First-principles data

| Formula | Symmetry | Case | Functional | Remark | Result |
|---|---|---|---|---|---|
| VPt4 | I4/m | - | PBEsol | - | net magnetization 0.00 μB/atom |
| TaMoTe4 | Pmma | - | HSE06 | - | calculated band gap 0.00 eV |
| Ba3B2N4 | P212121 | - | r2SCAN | - | compression modulus 59 GPa |
| Sr3Ge2 | P4/mbm | (100) surface | r2SCAN | - | work function φ 2.62 eV |
| KB4C2N3 | Cmcm | - | r2SCAN | - | volume 13.6 Å3/atom |
| CaBe2P2 | P-3m1 | - | an optimally tuned hybrid | - | calculated band gap 1.54 eV |
| Bi2Pt2AuTe4 | C2/m | - | r2SCAN+D4 | - | volume 26.3 Å3/atom |
| Cu3AsS4 | Pmn21 | - | the study of doping limits (r2SCAN, against HSE06's band edges) | - | EF − EV at the p-type doping limit -1.13 eV; n-type doping limit below the conduction band minimum 0.35 eV |
| AgBi2Te4 | C2/m | - | RPBE | on (001) | potential of zero charge (RPBE) 0.48 V; double-layer capacitance (RPBE) 14.2 μF/cm² |
| Na4TeO5 | P-1 | - | HSE06 | - | calculated direct band gap 4.16 eV; calculated band gap with SOC 4.03 eV |
| Hf15NbGe16 | Cm | - | LDA | - | modulus of rigidity 79 GPa; elastic modulus (E) 201 GPa |
| Cd2SnGeP4 | I-4 | - | r2SCAN | - | ρ 4.68 g/cm3; energy above the convex hull of competing phases 4 meV atom⁻¹; cohesion energy 3.02 eV/atom |